Calculated properties

When an H atom (neighbours In at 1.86 Å (which has 4 O), Zn at 1.87 Å (3 O), In at 2.27 Å (6 O); nearest O at 2.41 and 2.47 Å) at interstitial H (charge -1; as H on metal; nearest metals In at 1.9 Å, Zn at 1.9 Å, In at 2.3 Å, Ga at 3.1 Å and In at 3.3 Å) in InGaZnO$_4$ in a low-density amorphous state at 4.75 g/cm³ is calculated with DFT (r2SCAN) (remark: such values missed their lab check, which had only other elements; a learned potential made the glass; usually not the lowest form at this charge; includes a lasting rearrangement of the glass), the NQCC C_Q for ²H is 0.033 MHz and the quadrupolar asymmetry is 0.67.